Simulation summary

wurtzite GaN, Hg-on-Ga substitution (Hg$_{Ga}$), net spin 1 μB at charge 0 and 0 μB at charge -1 | r²SCAN (remark: this method missed its lab check) | transition level above valence band (0/-1) 0.38 eV | transition level below conduction band (0/-1) 1.99 eV; vs measured: GaN (wurtzite, P63mc): defect level above the valence band 0.41 eV (for Hg, acceptor, Ga site, first of two levels), defect level above the valence band 0.8 eV (for Hg, acceptor, Ga site)